Crystal & System & Theory & Remark & Breaking Al-O bond distance at the TS [angstrom] & Transition-state imaginary-mode wavenumber with immobile slab atoms, sign dropped [cm-1] & Transition-state net Bader charge of the adsorbate [e] & ΔZPE‡ (forward) [eV] \\
\hline
the reaction Al(acac)I2* → AlI2* + acac* on Al/Ir-terminated IrAl(110) & acac: acetylacetonate & rev-vdW-DF2 & the barrier may be far too high, as the path may not begin at the reactant's lowest pose; DFT didn't follow the whole path & 2.32 & 118 & -0.92 & -0.03 \\
reaction Al(acac)(CH3)2* → Al(CH3)2* + acac* on Mo(321) & acac: acetylacetonate & rev-vdW-DF2 & the barrier may be far too high, as the path may not begin at the reactant's lowest pose & 2.90 & 102 & -1.15 & -0.04 \\
reaction Al(acac)* → Al* + acac* on Al/Ni-terminated NiAl(110) & acac: acetylacetonate & rev-vdW-DF2 & - & 2.63 & 85 & -0.36 & -0.06 \\
reaction AlH2(hfac)* → AlH2* + hfac* on Al-terminated θ-CuAl2(001) & hfac: hexafluoroacetylacetonate & rev-vdW-DF2 & DFT didn't follow the whole path & 1.84 & 149 & -2.19 & -0.02 \\
reaction Al(CH3CH(CH2)CH3)2(CH3CH(CH3)O)* → Al(CH3CH(CH2)CH3)2* + CH3CH(CH3)O* on Al-terminated γ-TiAl(110) & - & rev-vdW-DF2 & - & 3.15 & 107 & -1.42 & -0.04 \\